When a V_O–2H complex near the interface of SiO<sub>2</sub> on the polar GaN faces (1.4 Å into amorphous SiO<sub>2</sub> from interface 2 (N face, (000-1), of GaN)) is calculated with HSE06 (remark: one site in one model; includes a wider rearrangement of the stack; not checked against measurements), the energy released on binding 2 free H atoms at constant charge +2 is 4.50 eV and the energy to remove 2 H atoms to the free-atom limit, Fermi level at the GaN midgap is 4.50 eV.
When a V_O–2H complex near the interface of SiO<sub>2</sub> on the polar Al<sub>0.25</sub>Ga<sub>0.75</sub>N faces (d = 1.0 Å into a-SiO<sub>2</sub> from the metal-polar (0001) Al<sub>0.25</sub>Ga<sub>0.75</sub>N interface (#1)) is calculated with HISS (remark: one site in one model; includes a wider rearrangement of the stack; not checked against measurements), the energy released on binding 2 free H atoms at constant charge +2 is 5.83 eV and the energy to remove 2 H atoms to the free-atom limit, Fermi level at the Al<sub>0.25</sub>Ga<sub>0.75</sub>N midgap is 5.83 eV.
We ran r2SCAN on a near-interface O vacancy complexed with 2 H atoms at Al<sub>2</sub>O<sub>3</sub>/GaN(0001) (2.7 Å into amorphous Al<sub>2</sub>O<sub>3</sub> from interface 1 (Ga face, (0001), of GaN)) (remark: one site in one model; includes a wider rearrangement of the stack; a lower structure may be missing; not checked against measurements) and found that its energy released on binding 2 free H atoms at constant charge +2 is 3.38 eV, its energy to remove 2 H atoms to the free-atom limit, Fermi level at the GaN midgap is 3.38 eV and its energy to remove 2 H atoms to the free-atom limit, Fermi level at the bottom of the GaN conduction band is 4.75 eV.
When a near-interface N vacancy complexed with 2 H atoms at Al<sub>2</sub>SiO<sub>5</sub>/GaN(0001) (1.5 Å from the Al<sub>2</sub>SiO<sub>5</sub>/Ga-face GaN(0001) interface (interface 1), on the GaN side) is calculated with HISS (remark: one site in one model; the defect moves or rebonds away from this site; includes a wider rearrangement of the stack; the passivant doesn't stay bonded at the defect; an unsure charge correction; not checked against measurements), the energy to remove 2 H atoms to the free-atom limit, Fermi level at the top of the GaN valence band is 7.15 eV.
We ran r2SCAN on a V_O–2H complex near the o-HfO<sub>2</sub>(100)/a-SiO<sub>2</sub> interface (0.7 Å beyond interface 1, inside orthorhombic HfO<sub>2</sub>) (remark: one site in one model; a lower state of another sort isn't counted; not checked against measurements) and found that its energy released on binding 2 free H atoms at constant charge +2 is 5.40 eV and its binding energy (positive if bound) relative to 2 free H atoms (Fermi level at mid-gap of orthorhombic HfO2) is 5.40 eV.
When V_O–2H complex near the interface of a-Al<sub>2</sub>O<sub>3</sub> on a-SiO<sub>2</sub> (z = 0.5 Å into amorphous SiO<sub>2</sub>, with z = 0 at interface 1) is calculated with r2SCAN (remark: one site in one model; a lower state of another sort isn't counted; includes a wider rearrangement of the stack; not checked against measurements), the energy released on binding 2 free H atoms at constant charge +2 is 6.68 eV.
We ran r2SCAN on V_O–2H complex near the interface of a-ZrO<sub>2</sub> on a-Al<sub>2</sub>O<sub>3</sub> (z = 0.1 Å into amorphous Al<sub>2</sub>O<sub>3</sub>, with z = 0 at interface 1) (remark: one site in one model; the defect moves or rebonds away from this site; not checked against measurements) and found that its energy released on binding 2 free H atoms at constant charge +1 is 3.44 eV and its E<sub>b</sub> relative to 2 free H atoms (positive if bound), E<sub>F</sub> at the CBM of a-ZrO<sub>2</sub> is 5.54 eV.
We ran HSE06 on a V_O–2H complex near the HfO<sub>2</sub>/Si(001) interface (located 2.7 Å into the amorphous HfO<sub>2</sub> film from interface 1, the upper (001) silicon surface) (remark: one site in one model; not checked against measurements) and found that its energy released on binding 2 free H atoms at constant charge +1 is 4.35 eV and its energy released on binding 2 free H atoms at constant charge 0 is 5.94 eV.